Calculated properties

formula  system  method  remark  Bader charge of W (ground state) [e]  Bader charge of W (with the core hole, counting its charge) [e]
W(110)-(2×1) with 0.5 ML of O in threefold hollow sites  surface W atom (bonded to H, O and 10 W; 1.2 Å below the adsorbate-free surface's top heavy atom) beside reacted EtSH (split into C2H5S (on W) and H (on W)), adsorbed at an areal density of 0.88/nm²  r²SCAN on r²SCAN+rVV10 geometries  other products may be lower  0.50  -0.07